* InGa4AlAs6 (Cm): GGA-PBEsol density 5.102 g/cm³, mean distance to the nearest neighbour 2.463 Å, lattice constant a 21.03 Å, lattice constant b 4.045 Å, lattice constant c 6.660 Å, β of the conventional cell 90.00 °
* CoMnNiPt (Pmmm, no. 47): GGA-PBEsol (remark: doubtful) density 12.80 g/cm³
* CaSrO4 (C2/m): GGA-PBEsol density 3.953 g/cm³, mean distance to the nearest neighbour 1.793 Å, lattice constant a 5.539 Å, lattice constant b 4.758 Å, lattice constant c 6.112 Å, β of the conventional cell 90.11 °
* O8P2Te (Pnnm, no. 58), input structure in space group P21/c: PBE+D3(BJ) density 3.897 g/cm³, mean distance to the nearest neighbour 1.582 Å, lattice constant a 6.785 Å, lattice constant b 7.659 Å, lattice constant c 5.208 Å, shortest distance from Te to another atom 1.948 Å